Computed values

Ag2CoCl6 (P21/c) by r2SCAN+U => minimum Co–Cl interatomic distance 2.38 Å, minimum Ag–Cl interatomic distance 2.45 Å
LaSiAs₃ (No. 33) by DFT-r2SCAN => minimum Si–As interatomic distance 2.31 Å, As–As nearest-neighbor distance 2.50 Å, minimum La–As interatomic distance 3.08 Å
SrNa₂Br₄ (No. 74) by r2SCAN+rVV10 => minimum Na–Br interatomic distance 2.81 Å, minimum Sr–Br interatomic distance 3.01 Å
Cu2Zn3Al (Fddd) by DFT-r2SCAN => minimum Cu–Al interatomic distance 2.61 Å, Zn–Zn nearest-neighbor distance 2.61 Å
Ga₈In₃Zn₃ (No. 71) by DFT-r2SCAN => Ga–Ga nearest-neighbor distance 2.60 Å, minimum Zn–Ga interatomic distance 2.70 Å, minimum Zn–In interatomic distance 3.03 Å, minimum In–Ga interatomic distance 3.08 Å
Na2TaNbN4 (P2/m) by DFT-r2SCAN => minimum Ta–N interatomic distance 2.10 Å, minimum Nb–N interatomic distance 2.11 Å, minimum Na–N interatomic distance 2.49 Å
Ga₃NiSc₃Si₂ (No. 189) by DFT-r2SCAN => minimum Ni–Ga interatomic distance 2.52 Å, minimum Ga–Si interatomic distance 2.54 Å, minimum Sc–Ni interatomic distance 2.67 Å
Y₂CeLi₃Se₆ (No. 12) by DFT-r2SCAN => minimum Li–Se interatomic distance 2.79 Å, minimum Y–Se interatomic distance 2.87 Å, minimum Ce–Se interatomic distance 2.95 Å
V2Mo (I4/mmm) by DFT-r2SCAN => minimum V–Mo interatomic distance 2.62 Å
Co2GeSi (P21) by DFT-r2SCAN => minimum Co–Si interatomic distance 2.30 Å, minimum Co–Ge interatomic distance 2.34 Å
Zn₄ScBa (No. 191) by DFT-r2SCAN => Zn–Zn nearest-neighbor distance 2.56 Å, minimum Sc–Zn interatomic distance 2.90 Å, minimum Ba–Zn interatomic distance 3.62 Å
Sc₄SiBr₆ (No. 55) by r2SCAN+rVV10 => minimum Sc–Si interatomic distance 2.55 Å, minimum Sc–Br interatomic distance 2.73 Å